Calculated properties

compound	space group	theory	result
CsMoBr4	R3m	r2SCAN	crystallographic density Dx 4.22 g/cc; energy above the lowest-energy combination of other phases 22 meV per atom; cohesive energy (E_coh) 3.19 eV atom⁻¹
GeSi5	Pbam	r2SCAN	elastic shear modulus 61 GPa; Young's modulus (Y) 148 GPa